Computed values

hybrid DFT (HSE06) predicts that Ca4H7F [P-43m] has a strong-absorption edge at α = 10 × 10⁴ cm⁻¹ of 5.098 eV, a reflectance at 589 nm of 8.994 %, a n at 589 nm of 1.857, a k at 589 nm of 0.001, a n at 193 nm of 1.713 and a k at 193 nm of 1.067.
r2SCAN0 gives RhAsP [P21/c] a strong-absorption edge at α = 10 × 10⁴ cm⁻¹ of 2.228 eV, a reflectance at 589 nm of 43.75 %, a n at 589 nm of 4.888, a k at 589 nm of 0.296, a n at 193 nm of 1.923 and a k at 193 nm of 2.921.